gaseous GaMe2(acac)⁻, doublet, anion of: (acetylacetonato)dimethylgallium; ωB97X-D3(BJ); zero-point vibrational energy (ZPVE): 4.940 eV
gaseous AlBr2⁻, singlet, anion of: aluminium dibromide; ωB97X-D3(BJ); zero-point vibrational energy (ZPVE): 0.041 eV
gaseous CFI2⁺, singlet, cation of: fluorodiiodomethyl radical; ωB97X-D3(BJ); zero-point vibrational energy (ZPVE): 0.221 eV
gaseous TaCl4(OSiMe3)⁻, doublet, anion of: tetrachloro(trimethylsiloxo)tantalum; ωB97X-D3(BJ); zero-point vibrational energy (ZPVE): 3.281 eV